We ran DFT (r2SCAN) on BiPdSbO6 in #149 and found that its vibrational contribution to the free energy at 50 K is 67 meV per atom, its vibrational contribution to the free energy at 100 K is 65 meV per atom, its vibrational contribution to the free energy at 200 K is 55 meV per atom, its vibrational contribution to the free energy at 298 K is 38 meV per atom, its vibrational contribution to the free energy at 600 K is -51 meV per atom and its vibrational contribution to the free energy at 1000 K is -223 meV per atom.